At the HSE06 + SOC level, holes in Ga2Ca3N4 (C2/c) shows a Seebeck coefficient (1e+18 cm⁻³ doping, 900 K) of 663 μV K⁻¹, a Seebeck coefficient (1e+19 cm⁻³ doping, 900 K) of 465 μV K⁻¹, a Seebeck coefficient (1e+20 cm⁻³ doping, 900 K) of 276 μV K⁻¹ and a Seebeck coefficient (1e+21 cm⁻³ doping, 900 K) of 134 μV K⁻¹.
According to HSE06 + SOC, conduction-band electrons in AgH3C5O3S (P-1) (remark: The electrons are so heavy that they may hop rather than move in bands, which the calculation assumes) has a Seebeck coefficient (1e+18 cm⁻³ doping, 600 K) of -726 μV K⁻¹, a Seebeck coefficient (1e+19 cm⁻³ doping, 600 K) of -527 μV K⁻¹, a Seebeck coefficient (1e+20 cm⁻³ doping, 600 K) of -328 μV K⁻¹ and a Seebeck coefficient (1e+21 cm⁻³ doping, 600 K) of -122 μV K⁻¹.